{"compound": "single Ir atom on freestanding monolayer h-BN with a tetravacancy (one B and its three nearest neighbours missing)", "method": "rev-vdW-DF2 on r2SCAN+rVV10 geometries", "remark": "not checked against measurements; leaving the opening costs more", "through-plane migration barrier across the sheet from the landing site [eV]": 0.02}
{"compound": "loss of one Cl atom from adsorbed AlHCl to the Al/Rh-terminated RhAl(110) surface, leaving AlH* and Cl*", "method": "RPBE//rev-vdW-DF2", "remark": "a bond is so stretched that an adsorbate may be little more than its pieces", "barrier height from the adsorbed reactant to the transition state [eV]": 1.01}